Computed values

formula & symmetry & method & net magnetization [μB/atom] & experiment \\
\hline
Mn$_2$TiO$_6$ & Pc & r²SCAN & 0.00 & - \\
CoRuWTe6 & Pnma & r²SCAN+rVV10 & 0.00 & - \\
NiNb$_2$N$_4$ & C2/m & r²SCAN & 0.00 & - \\
Cs$_3$K$_2$Al$_3$TiF$_{18}$ & Cm & r²SCAN & 0.00 & - \\
cubic SRO & - & r²SCAN & 0.42 & SrRuO3 (orthorhombic perovskite, Pnma): saturation moment per atom 0.28 μB \\
GaRhF$_6$ & Imma & r²SCAN & 0.00 & - \\
CoRh & P6$_3$/mmc & r²SCAN & 1.39 & - \\
Sr2CoTeSe5 & Pnma & r²SCAN & 0.00 & - \\